Relaxed structures from a DFT study of these cases:
- an O vacancy with added H near the interface of HfO2/SiO2 on Si(001) (model 2)
- an O vacancy near the interface of HfO2/SiO2 on Si(001) (model 2)

They can include metastable forms and reference structures, such as a clean host or a free molecule. Learned potentials proposed many of the starting structures, and made any amorphous part.

A periodic cell (H5Hf33O129Si122, charge +1), relaxed in r2SCAN:
289
Lattice="10.8885 0 0 0 10.8885 0 -0.2638 -0.329 39.0348" pbc="T T T"
O 7.982 8.04 0.222
O 2.781 8.12 0.276
O 2.698 2.632 0.378
Si 1.69 6.945 0.613
Si 9.057 9.229 0.58
Si 7.395 1.685 0.657
Si 9.012 3.497 0.744
Si 6.866 6.935 0.693
Si 1.606 1.479 0.759
Si 3.778 3.769 0.827
Si 3.879 9.245 0.761
Si 10.815 8.079 1.757
Si 5.502 2.582 1.878
Si 8.062 5.297 1.929
Si 10.808 2.593 1.987
Si 2.655 5.372 2.099
Si 5.403 8.091 2.105
Si 2.708 10.785 2.063
Si 8.133 10.818 2.066
Si 9.498 6.699 3.225
Si 4.129 1.265 3.338
Si 1.255 9.398 3.289
Si 9.555 1.211 3.42
Si 1.242 4.005 3.376
Si 6.733 3.978 3.35
Si 4.059 6.692 3.434
Si 6.735 9.496 3.424
Si 2.705 2.64 4.665
Si 8.137 2.621 4.696
Si 10.8 5.381 4.714
Si 2.643 8.075 4.695
Si 8.154 8.069 4.656
Si 5.407 5.318 4.759
Si -0.005 10.742 4.758
Si 5.387 10.819 4.794
Si 1.369 1.259 6.054
Si 6.781 1.291 6.099
Si 4.03 3.979 6.102
Si 9.469 3.997 6.079
Si 1.304 6.719 6.075
Si 6.791 6.713 6.053
Si 4.001 9.429 6.089
Si 9.487 9.406 6.09
Si -0.012 2.626 7.402
Si 2.672 5.365 7.438
Si 8.123 5.364 7.445
Si 5.401 8.061 7.413
Si 8.127 10.794 7.438
Si 5.424 2.644 7.462
Si -0.037 8.067 7.459
Si 2.68 10.802 7.464
Si 4.065 1.267 8.799
Si 9.502 1.28 8.778
Si 1.328 3.992 8.792
Si 6.778 4.02 8.833
Si 4.044 6.718 8.812
Si 9.487 6.711 8.813
Si 1.309 9.444 8.827
Si 6.76 9.419 8.785
Si 2.72 2.649 10.14
Si 5.417 10.786 10.145
Si 8.194 2.672 10.165
Si -0.05 5.336 10.155
Si 5.405 5.369 10.197
Si 2.69 8.092 10.183
Si 8.125 8.077 10.167
Si 10.803 10.791 10.17
Si 1.305 1.302 11.435
Si 6.822 1.267 11.441
Si 1.288 6.705 11.499
Si 4.062 9.462 11.546
Si 4.077 3.975 11.56
Si 9.534 4.023 11.612
Si 6.785 6.728 11.556
Si 9.438 9.438 11.576
Si 2.624 -0.025 12.798
Si 5.529 2.582 12.848
Si 2.661 5.367 12.85
Si 8.088 -0.024 12.92
Si 0.077 2.636 12.914
Si -0.086 8.031 12.894
Si 5.462 8.125 12.913
Si 8.119 5.373 12.974
Si 4.022 1.313 14.132
Si 1.299 9.456 14.136
Si 9.559 1.298 14.23
Si 4.066 6.706 14.155
Si 6.839 3.908 14.337
Si 1.445 3.981 14.351
Si 9.429 6.759 14.397
Si 6.699 9.568 14.357
Si 5.04 4.981 15.378
Si 2.8 8.212 15.399
Si 3.468 3.195 15.459
Si 10.688 10.595 15.52
Si 10.658 5.085 15.566
Si 4.865 10.567 15.58
Si 8.506 2.801 15.69
Si 8.32 8.512 15.682
O 3.861 9.32 16.003
O 9.562 9.514 16.077
O 9.584 3.974 16.169
O 1.933 7.433 16.589
H 0.457 0.297 16.72
H 5.29 5.321 16.811
O 5.016 0.505 16.986
O 8.065 1.951 17.015
O 3.758 2.861 17.097
O 7.546 8.287 17.122
Si 0.899 6.355 17.183
Si 4.613 1.747 17.946
H 2.42 4.526 17.868
O 10.745 7.04 18.188
O 2.067 5.349 18.265
Si 7.559 1.415 18.466
O 7.485 10.657 18.468
O 6.054 2.072 18.647
Si 7.473 9.037 18.563
O 3.752 7.25 18.774
O 3.517 1.471 19.132
O 3.904 9.866 19.102
O 6.125 8.479 19.32
O 8.754 8.465 19.405
O 8.593 1.894 19.606
Si 3.018 6.039 19.557
Si 10.204 7.732 19.563
Si 4.525 8.453 19.573
Si 3.534 0.193 20.095
O 4.136 5.037 20.09
O 0.471 8.627 20.173
O 10.387 3.695 20.528
O 1.872 6.37 20.648
O 9.841 6.461 20.553
O 6.733 5.545 20.788
Si 9.581 2.297 20.852
O 2.147 10.682 20.866
O 10.674 1.065 21.071
O 3.959 8.261 21.086
O 4.614 0.433 21.257
Si 5.286 4.981 21.274
Hf 1.888 8.36 21.588
O 5.364 3.425 21.684
Hf 8.175 6.496 21.715
O 6.956 10.208 21.712
Hf 0.203 5.111 21.801
Si 0.998 0.433 21.921
O 8.675 2.373 22.207
O 9.062 8.513 22.322
Si 5.57 -0.129 22.398
O 4.875 5.78 22.637
O 6.758 7.723 22.61
O 0.677 9.867 22.632
Si 7.614 9.122 22.719
O 9.181 5.286 22.836
O 0.521 7.181 22.878
O 1.686 1.424 22.954
O -0.022 3.521 22.98
O 1.983 4.894 23.035
O 5.988 1.119 23.381
O 2.841 7.964 23.365
O 5.043 9.627 23.405
Hf 5.453 3.075 23.584
Hf 4.852 7.564 23.634
Hf 9.108 3.296 23.923
Hf 10.452 8.695 23.994
Hf 1.592 3.087 24.095
O 7.129 3.917 24.198
O 7.73 9.778 24.19
O 3.641 2.814 24.298
Hf 1.945 6.414 24.406
O 8.971 7.638 24.925
O -0.129 2.343 25.206
O 3.751 6.505 25.219
Hf 6.738 0.38 25.286
O 8.273 1.812 25.266
O 0.57 5.106 25.253
O 6.115 7.439 25.271
O 0.025 10.142 25.39
O 0.687 7.707 25.552
O 5.754 2.043 25.815
O 9.038 4.44 25.871
O 5.188 4.401 25.965
O 2.034 3.326 26.119
Hf 9.965 6.266 26.101
Hf 9.839 0.776 26.296
Hf 7.53 8.512 26.341
Hf 3.907 2.793 26.437
Hf 7.127 3.639 26.355
O 5.678 10.085 26.432
O 8.243 10.443 26.556
Hf 5.152 6.301 26.792
Hf 0.218 3.648 27.02
Hf 1.202 9.356 27.147
O 3.109 8.796 27.204
O 3.416 1.009 27.295
O 8.984 7.53 27.427
O 6.892 5.26 27.521
O 9.727 2.281 27.685
O -0.174 5.485 27.824
O 6.303 7.799 27.801
O 0.109 0.026 27.864
O 7.122 2.744 28.206
Hf 4.478 10.13 28.153
O 3.862 3.532 28.348
O 3.827 6.216 28.295
O 1.129 2.685 28.517
O 0.753 7.945 28.452
O 6.464 10.135 29.063
Hf 2.929 1.916 29.213
O 2.322 9.988 29.207
Hf 9.915 7.093 29.278
Hf 2.721 7.724 29.309
O 4.594 0.81 29.506
Hf 10.533 1.35 29.456
Hf 7.165 4.469 29.483
Hf 6.597 1.258 29.595
O 4.481 8.601 29.646
O 8.618 0.783 29.657
O 8.885 5.4 29.711
Hf 6.439 8.134 29.836
Hf 4.144 4.805 30.039
O 5.971 6.028 29.973
O 8.571 8.421 30.038
O 5.651 3.194 30.258
O 1.533 1.238 30.501
O 2.729 6.053 30.568
O 2.901 3.294 30.835
O 10.511 10.481 30.797
O 10.509 2.823 31.031
O -0.162 6.412 30.982
O 1.791 8.219 31.11
Hf 1.642 10.186 31.215
O 7.856 3.771 31.329
Hf 8.532 10.323 31.268
O 7.009 1.092 31.534
Hf 9.701 4.69 31.557
O 6.814 9.157 31.66
Hf 1.39 2.718 32.043
O 4.969 4.776 32.138
O 3.393 10.363 32.076
Hf 6.144 2.886 32.32
Hf 1.535 6.518 32.281
O 0.79 4.571 32.498
O 5.341 7.463 32.643
O 4.654 1.653 32.834
O 1.147 0.738 32.932
Si 6.198 8.757 33.126
Si 4.739 6.031 33.183
O 8.869 10.359 33.232
Si 4.211 0.169 33.271
O 9.009 5.353 33.267
O 3.166 6.225 33.388
O 0.57 7.625 33.596
O 5.371 10.011 33.725
O 6.549 3.336 34.185
O 7.413 8.449 34.166
Si 1.701 0.936 34.447
O 1.616 2.635 34.39
O 5.622 5.781 34.502
O 3.194 0.37 34.56
Si 8.555 9.555 34.611
Si 9.258 5.147 34.842
O 10.219 3.827 35.008
Si 0.038 7.665 35.105
Si 6.406 4.558 35.214
O 9.92 8.93 35.242
Si 0.831 3.592 35.538
O 10.036 6.379 35.508
O 0.8 0.416 35.669
O 7.895 4.976 35.68
O 1.652 4.934 35.774
O 7.914 10.424 35.839
O 1.335 7.568 36.112
O 5.512 4.291 36.532
Si 1.956 6.204 36.756
O 0.773 2.693 36.878
O 3.576 6.226 36.933
Si 0.266 1.156 37.023
O 9.553 1.114 37.098
Si 8.375 0.017 37.311
Si 4.713 5.239 37.566
O 7.156 0.727 38.139
O 1.19 5.927 38.177
O 9.02 9.689 38.195
O 0.881 0.5 38.358
H 9.131 3.553 38.394
O 5.787 6.119 38.401
O 3.957 4.184 38.504
H 4.248 9.513 38.591

A periodic cell (H5Hf33O129Si122, charge +1), relaxed in r2SCAN:
289
Lattice="10.8885 0 0 0 10.8885 0 -0.2638 -0.329 39.0348" pbc="T T T"
O 7.987 8.025 0.222
O 2.79 8.109 0.27
O 2.702 2.621 0.371
Si 1.699 6.934 0.602
Si 9.063 9.212 0.577
Si 7.4 1.665 0.651
Si 9.017 3.48 0.741
Si 6.868 6.92 0.688
Si 1.608 1.471 0.755
Si 3.786 3.755 0.819
Si 3.887 9.235 0.76
Si 10.825 8.066 1.754
Si 5.51 2.569 1.876
Si 8.067 5.284 1.926
Si 10.814 2.584 1.99
Si 2.665 5.361 2.091
Si 5.411 8.081 2.105
Si 2.713 10.777 2.06
Si 8.144 10.805 2.065
Si 9.506 6.688 3.224
Si 4.136 1.256 3.338
Si 6.74 3.968 3.35
Si 1.264 9.39 3.288
Si 9.563 1.201 3.423
Si 1.253 3.998 3.376
Si 4.066 6.682 3.433
Si 6.745 9.486 3.425
Si 2.715 2.634 4.668
Si 8.147 2.614 4.699
Si 10.811 5.376 4.716
Si 2.653 8.069 4.696
Si 8.166 8.061 4.659
Si 5.418 5.31 4.761
Si 0.006 10.734 4.761
Si 5.399 10.813 4.796
Si 1.38 1.254 6.058
Si 6.792 1.286 6.104
Si 4.042 3.973 6.107
Si 9.48 3.991 6.083
Si 1.315 6.716 6.08
Si 6.801 6.707 6.057
Si 4.012 9.423 6.092
Si 9.5 9.397 6.097
Si 0.001 2.623 7.407
Si 2.686 5.364 7.444
Si 5.413 8.058 7.419
Si 8.143 10.791 7.442
Si 5.438 2.641 7.472
Si 8.137 5.361 7.452
Si -0.021 8.063 7.472
Si 2.695 10.799 7.471
Si 4.079 1.265 8.81
Si 9.517 1.278 8.786
Si 1.341 3.992 8.798
Si 6.792 4.02 8.845
Si 4.057 6.717 8.822
Si 9.503 6.703 8.826
Si 1.326 9.445 8.841
Si 6.774 9.418 8.788
Si 2.735 2.655 10.148
Si 8.211 2.672 10.175
Si -0.034 5.328 10.174
Si 5.419 5.372 10.21
Si 2.707 8.093 10.2
Si 8.141 8.079 10.171
Si -0.065 10.798 10.185
Si 5.436 10.785 10.154
Si 1.324 1.316 11.454
Si 6.837 1.273 11.452
Si 1.303 6.704 11.516
Si 4.089 3.979 11.573
Si 9.553 4.008 11.636
Si 6.805 6.735 11.564
Si 9.454 9.441 11.582
Si 4.088 9.463 11.563
Si 2.659 -0.007 12.804
Si 8.114 -0.015 12.927
Si 5.542 2.586 12.861
Si 2.676 5.369 12.87
Si -0.078 8.034 12.907
Si 5.495 8.132 12.937
Si 0.1 2.631 12.963
Si 8.134 5.373 12.976
Si 1.327 9.465 14.119
Si 4.036 1.332 14.16
Si 4.095 6.706 14.168
Si 9.573 1.276 14.28
Si 6.85 3.922 14.337
Si 1.46 4.005 14.396
Si 9.434 6.751 14.41
Si 6.728 9.603 14.38
Si 5.057 4.986 15.404
Si 2.827 8.228 15.382
Si 3.474 3.212 15.496
Si 10.677 5.122 15.628
Si 4.883 10.589 15.616
Si 10.727 10.554 15.553
Si 8.518 2.83 15.691
Si 8.328 8.502 15.697
O 3.881 9.332 16
O 9.594 3.995 16.189
O 9.693 9.364 16.18
O 1.922 7.482 16.557
H 0.492 0.252 16.756
H 5.33 5.337 16.829
O 5.036 0.477 17.047
O 8.037 1.998 17.008
O 3.809 2.82 17.081
Si 1.01 6.348 17.247
O 7.554 8.322 17.15
H 10.401 8.133 17.358
Si 4.621 1.747 17.977
O 10.659 7.423 18.014
O 1.852 5.604 18.42
Si 7.557 1.479 18.468
O 7.478 10.722 18.453
Si 7.443 9.113 18.571
O 6.053 2.107 18.68
O 3.715 7.356 18.924
O 3.531 1.504 19.177
O 3.948 9.918 19.221
O 6.142 8.518 19.361
O 8.758 8.625 19.415
O 8.611 1.976 19.579
Si 2.896 6.116 19.586
Si 10.175 7.889 19.635
Si 4.553 8.505 19.709
O 4.029 5.114 20.134
Si 3.533 0.256 20.172
O 0.515 8.695 20.178
O 9.841 6.506 20.432
O 10.418 3.768 20.545
Si 9.607 2.366 20.825
O 6.649 5.656 20.759
O 1.888 6.488 20.824
O 2.14 -0.165 20.921
O 10.676 1.115 21.012
Si 5.21 5.086 21.271
O 4.065 8.373 21.264
O 4.56 0.509 21.38
O 6.964 10.296 21.605
O 5.309 3.545 21.724
Hf 8.149 6.557 21.656
Hf 1.893 8.442 21.688
Hf 0.209 5.196 21.817
Si 0.955 0.488 21.927
O 8.709 2.425 22.18
O 9.087 8.484 22.153
Si 5.677 0.042 22.4
O 6.794 7.851 22.613
Si 7.71 9.232 22.59
O 0.6 9.934 22.64
O 4.878 5.893 22.667
O 9.161 5.372 22.782
O 0.514 7.285 22.934
O 1.611 1.497 22.956
O -0.028 3.639 23.022
O 1.991 4.977 23.093
O 6.125 1.324 23.301
O 2.865 8.145 23.474
Hf 5.415 3.22 23.625
Hf 4.876 7.671 23.634
O 5.367 9.864 23.605
Hf 9.095 3.308 23.914
O 8.164 9.999 23.942
Hf 10.317 8.81 24.03
Hf 1.59 3.149 24.112
O 7.153 3.957 24.211
O 3.621 2.71 24.291
Hf 1.916 6.514 24.441
O 8.903 7.682 24.977
Hf 6.714 0.294 25.148
O 8.253 1.805 25.224
O -0.14 2.381 25.208
O 3.764 6.522 25.179
O 0.595 5.173 25.307
O 6.117 7.446 25.284
O 0.054 10.214 25.393
O 0.618 7.782 25.586
O 5.778 1.928 25.853
O 5.171 4.303 25.861
O 9.047 4.445 25.883
O 2.042 3.336 26.128
Hf 9.936 6.294 26.113
Hf 9.796 0.794 26.265
Hf 7.131 3.562 26.344
Hf 3.885 2.655 26.415
O 5.71 10 26.403
Hf 7.444 8.481 26.474
O 8.213 10.401 26.453
Hf 5.121 6.213 26.744
Hf 0.211 3.663 27.019
Hf 1.193 9.399 27.149
O 3.339 0.859 27.195
O 3.077 8.692 27.254
O 6.834 5.187 27.494
O 8.918 7.485 27.483
O 9.698 2.292 27.669
O -0.183 5.504 27.842
O 0.026 0.008 27.863
O 6.184 7.715 27.852
Hf 4.495 10.027 28.118
O 7.134 2.704 28.213
O 3.786 6.075 28.233
O 3.844 3.35 28.326
O 1.106 2.626 28.488
O 0.721 7.998 28.469
O 6.447 10.025 29.058
Hf 2.836 1.699 29.156
Hf 2.701 7.593 29.236
O 2.324 10.148 29.161
Hf 9.89 7.083 29.295
O 4.614 0.76 29.39
Hf 10.472 1.327 29.435
Hf 7.144 4.425 29.479
O 8.586 0.691 29.597
Hf 6.586 1.204 29.555
O 8.853 5.383 29.71
O 4.402 8.533 29.655
Hf 6.352 8.042 29.918
Hf 4.09 4.64 29.994
O 5.902 5.936 29.963
O 8.494 8.344 30.084
O 5.652 3.117 30.246
O 1.426 1.198 30.507
O 2.68 5.935 30.498
O 2.885 3.144 30.803
O 10.471 10.4 30.778
O 10.457 2.802 31.016
O -0.185 6.398 30.986
O 1.818 8.171 31.031
Hf 1.604 10.14 31.179
Hf 8.495 10.268 31.245
O 7.833 3.753 31.333
O 7.022 1.054 31.493
Hf 9.677 4.671 31.546
O 6.743 9.177 31.663
Hf 1.347 2.669 32.019
O 3.354 10.363 32.037
O 4.924 4.669 32.119
Hf 1.537 6.487 32.233
Hf 6.144 2.822 32.312
O 0.789 4.543 32.462
O 5.421 7.355 32.524
O 1.101 0.695 32.921
O 4.715 1.55 32.875
Si 4.748 5.961 33.117
Si 6.175 8.687 33.115
O 8.835 10.322 33.213
Si 4.177 0.091 33.273
O 8.999 5.342 33.255
O 3.188 6.236 33.318
O 0.588 7.599 33.562
O 5.259 9.855 33.745
O 6.561 3.31 34.17
O 7.397 8.406 34.151
Si 1.662 0.897 34.432
O 1.595 2.598 34.372
O 3.148 0.314 34.544
O 5.613 5.746 34.454
Si 8.542 9.517 34.593
Si 9.255 5.13 34.826
O 10.213 3.808 34.989
Si 0.048 7.64 35.071
Si 6.406 4.539 35.188
O 9.918 8.897 35.203
Si 0.824 3.567 35.52
O 10.048 6.355 35.485
O 0.771 0.39 35.666
O 7.889 4.973 35.663
O 1.654 4.906 35.759
O 7.91 10.38 35.833
O 1.343 7.544 36.081
O 5.514 4.286 36.51
Si 1.957 6.182 36.737
O 0.759 2.674 36.865
O 3.576 6.205 36.92
Si 0.249 1.14 37.018
O 9.536 1.095 37.092
Si 8.368 -0.012 37.303
Si 4.718 5.224 37.554
O 7.15 0.696 38.136
O 1.195 5.92 38.163
O 9.023 9.667 38.188
O 0.869 0.493 38.357
H 9.142 3.538 38.393
O 5.788 6.105 38.395
O 3.969 4.163 38.494
H 4.258 9.503 38.591

A periodic cell (H5Hf33O129Si122, net moment 1 μB), relaxed in r2SCAN:
289
Lattice="10.8885 0 0 0 10.8885 0 -0.2638 -0.329 39.0348" pbc="T T T"
O 7.998 8.044 0.207
O 2.799 8.126 0.266
O 2.717 2.636 0.36
Si 7.411 1.688 0.645
Si 1.707 6.952 0.604
Si 9.073 9.233 0.566
Si 1.623 1.486 0.744
Si 9.029 3.501 0.732
Si 6.88 6.94 0.676
Si 3.792 3.776 0.815
Si 3.897 9.252 0.752
Si 10.833 8.087 1.746
Si 5.519 2.59 1.865
Si 8.078 5.303 1.915
Si 10.828 2.6 1.974
Si 2.672 5.377 2.09
Si 5.423 8.097 2.094
Si 2.726 10.794 2.051
Si 8.153 10.823 2.054
Si 9.516 6.706 3.214
Si 4.149 1.274 3.328
Si 6.75 3.986 3.337
Si 1.274 9.406 3.278
Si 9.578 1.216 3.405
Si 1.261 4.011 3.367
Si 4.078 6.698 3.422
Si 6.757 9.501 3.414
Si 8.175 8.076 4.65
Si 2.725 2.648 4.658
Si 8.161 2.628 4.677
Si 10.821 5.39 4.703
Si 2.664 8.084 4.683
Si 0.015 10.749 4.749
Si 5.427 5.327 4.75
Si 5.411 10.829 4.782
Si 1.39 1.266 6.045
Si 6.81 6.722 6.047
Si 6.814 1.297 6.083
Si 4.053 3.988 6.096
Si 9.486 4.006 6.063
Si 1.328 6.728 6.064
Si 4.025 9.437 6.074
Si 9.511 9.412 6.085
Si 0.002 2.636 7.385
Si 5.464 2.655 7.442
Si 2.695 5.379 7.434
Si 8.146 5.373 7.437
Si 5.421 8.074 7.407
Si 8.153 10.8 7.435
Si -0.011 8.071 7.455
Si 2.708 10.808 7.451
Si 4.112 1.274 8.767
Si 9.527 1.291 8.773
Si 1.334 4.005 8.772
Si 6.805 4.031 8.83
Si 4.07 6.732 8.812
Si 9.507 6.718 8.811
Si 1.341 9.446 8.817
Si 6.783 9.426 8.784
Si 2.765 2.67 10.073
Si 5.445 10.798 10.142
Si -0.045 -0.086 10.153
Si 8.217 2.682 10.166
Si -0.042 5.339 10.159
Si 5.44 5.389 10.195
Si 2.714 8.099 10.192
Si 8.146 8.082 10.171
Si 1.401 1.304 11.37
Si 6.841 1.284 11.447
Si 4.077 4 11.517
Si 1.3 6.707 11.499
Si 9.556 4.014 11.63
Si 6.825 6.724 11.586
Si 4.101 9.469 11.553
Si 9.472 9.457 11.558
Si 2.671 -0.006 12.798
Si 0.199 2.639 12.832
Si 5.497 2.606 12.806
Si 2.671 5.362 12.85
Si 8.136 -0.003 12.914
Si -0.082 8.037 12.885
Si 5.493 8.134 12.933
Si 8.148 5.362 13.03
Si 9.745 1.262 14.127
Si 4.038 1.36 14.148
Si 1.324 9.459 14.101
Si 4.03 6.751 14.155
Si 6.691 3.981 14.315
Si 1.463 3.981 14.369
Si 9.467 6.772 14.427
Si 6.754 9.588 14.361
O 9.202 2.507 15.054
Si 4.959 5.052 15.405
Si 2.823 8.286 15.415
Si 3.461 3.217 15.52
Si 10.739 10.573 15.515
Si -0.006 5.299 15.625
Si 4.938 10.621 15.569
Si 8.356 8.524 15.717
O 3.927 9.38 15.931
Si 8.065 3.052 16.065
O 9.587 9.539 16.105
H 9.942 4.452 16.448
H 0.518 0.304 16.692
O 2.037 7.675 16.713
H 5.328 5.39 16.81
O 5.071 0.469 17.025
O 7.834 1.769 17.061
O 3.828 2.797 17.097
O 7.571 8.295 17.156
Si 1.095 6.476 17.274
Si 4.586 1.682 17.991
O 10.737 7.151 18.097
O 2.015 5.533 18.281
Si 7.46 1.326 18.584
Si 7.486 8.968 18.631
O 7.44 10.581 18.628
O 5.969 1.98 18.822
O 3.769 7.293 18.941
O 3.442 1.374 19.123
O 4.089 9.839 19.322
O 6.207 8.343 19.439
Si 2.944 6.017 19.522
Si 10.25 7.717 19.524
O 8.773 8.416 19.466
O 8.569 1.883 19.616
Si 4.624 8.386 19.767
O 4.079 5.029 20.11
Si 3.558 0.189 20.19
O 0.495 8.607 20.186
O 10.401 3.648 20.549
O 9.885 6.435 20.51
O 6.689 5.631 20.725
Si 9.595 2.247 20.842
O 1.896 6.36 20.754
O 2.162 10.603 20.913
O 10.682 1.004 21.003
Si 5.288 4.967 21.2
O 4.09 8.182 21.302
O 4.529 0.57 21.405
O 5.441 3.417 21.613
Hf 8.168 6.569 21.625
Hf 1.887 8.318 21.61
Hf 0.188 5.112 21.771
O 6.898 10.342 21.799
Si 0.975 0.384 21.906
O 8.73 2.289 22.223
O 9.003 8.555 22.311
Si 5.534 0.044 22.525
O 6.706 7.777 22.558
O 0.632 9.838 22.636
O 9.1 5.303 22.745
O 4.949 5.603 22.72
Si 7.554 9.18 22.726
O 1.617 1.414 22.93
O 0.491 7.168 22.894
O -0.049 3.597 23.032
O 2.002 4.874 23.079
O 2.795 8.01 23.429
O 5.91 1.303 23.505
O 5.068 9.731 23.515
Hf 5.324 3.456 23.555
Hf 4.812 7.618 23.571
Hf 9.072 3.262 23.912
Hf 10.391 8.689 23.979
Hf 1.568 3.058 24.091
O 7.122 3.861 24.222
O 7.736 9.777 24.221
O 3.636 2.715 24.306
Hf 1.906 6.404 24.421
O 8.925 7.604 24.912
O -0.163 2.327 25.191
O 3.736 6.475 25.167
O 6.066 7.447 25.217
Hf 6.65 0.402 25.294
O 8.235 1.799 25.271
O 0.549 5.121 25.294
O -0.025 10.136 25.368
O 0.638 7.716 25.566
O 5.171 4.351 25.815
O 9.018 4.42 25.889
O 2.003 3.309 26.106
Hf 9.919 6.258 26.106
O 5.785 1.942 26.213
Hf 9.79 0.757 26.284
Hf 7.489 8.522 26.3
Hf 3.881 2.738 26.411
Hf 7.11 3.585 26.377
O 5.639 10.02 26.412
O 8.187 10.447 26.572
Hf 5.127 6.278 26.731
Hf 0.189 3.644 27.005
Hf 1.159 9.335 27.095
O 3.065 8.791 27.191
O 3.319 0.975 27.275
O 8.949 7.536 27.422
O 6.787 5.213 27.508
O 9.725 2.253 27.671
O 0.083 -0.003 27.849
O 10.673 5.479 27.837
O 6.277 7.763 27.758
Hf 4.453 10.129 28.122
O 3.805 6.211 28.246
O 7.246 2.793 28.289
O 3.849 3.52 28.305
O 0.736 7.95 28.443
O 1.106 2.69 28.512
O 6.447 10.129 29.033
Hf 2.903 1.906 29.185
O 2.326 9.989 29.223
Hf 9.903 7.1 29.261
Hf 2.705 7.728 29.279
O 4.595 0.832 29.445
Hf 10.523 1.334 29.433
Hf 7.149 4.485 29.5
O 8.612 0.751 29.641
Hf 6.599 1.266 29.557
O 4.469 8.598 29.609
O 8.854 5.428 29.723
Hf 6.427 8.14 29.785
Hf 4.127 4.806 29.993
O 5.931 6.047 29.964
O 8.563 8.432 30.026
O 5.63 3.201 30.239
O 1.517 1.234 30.488
O 2.717 6.051 30.537
O 2.884 3.296 30.804
O 10.505 10.468 30.794
O 10.492 2.822 31.014
O -0.168 6.409 30.966
O 1.784 8.211 31.096
Hf 1.639 10.177 31.196
Hf 8.522 10.305 31.241
O 7.836 3.787 31.344
O 6.984 1.097 31.498
Hf 9.691 4.692 31.544
O 6.794 9.142 31.638
Hf 1.378 2.717 32.016
O 4.954 4.773 32.121
O 3.387 10.351 32.07
Hf 6.12 2.885 32.296
Hf 1.529 6.511 32.255
O 0.778 4.567 32.482
O 5.311 7.468 32.655
O 4.631 1.654 32.817
O 1.146 0.748 32.921
Si 6.186 8.756 33.108
Si 4.723 6.023 33.169
O 8.852 10.359 33.214
Si 4.203 0.166 33.258
O 9.016 5.363 33.26
O 3.149 6.206 33.377
O 0.561 7.606 33.583
O 5.374 10.02 33.711
O 6.534 3.322 34.17
O 7.401 8.448 34.152
Si 1.702 0.943 34.433
O 1.621 2.64 34.384
O 5.609 5.767 34.486
O 3.191 0.367 34.553
Si 8.547 9.553 34.59
Si 9.257 5.148 34.833
O 10.221 3.83 35.002
Si 0.032 7.66 35.09
Si 6.4 4.547 35.194
O 9.914 8.926 35.219
Si 0.834 3.595 35.527
O 10.029 6.378 35.512
O 0.801 0.422 35.656
O 7.889 4.967 35.661
O 1.655 4.938 35.767
O 7.917 10.422 35.827
O 1.332 7.571 36.098
O 5.514 4.29 36.522
Si 1.961 6.21 36.742
O 0.776 2.699 36.871
O 3.582 6.233 36.917
Si 0.271 1.161 37.011
O 9.559 1.116 37.087
Si 8.383 0.016 37.296
Si 4.721 5.248 37.55
O 7.166 0.726 38.129
O 1.202 5.937 38.168
O 9.033 9.691 38.179
O 0.89 0.505 38.346
H 9.147 3.555 38.382
O 5.798 6.129 38.383
O 3.964 4.2 38.496
H 4.264 9.517 38.58
